DFT results

When BaCdSbF in P4/nmm is calculated with r2SCAN+rVV10 (remark: doubtful: it includes the strain energy of another functional's geometry), the formation energy per atom is -2.05 eV per atom.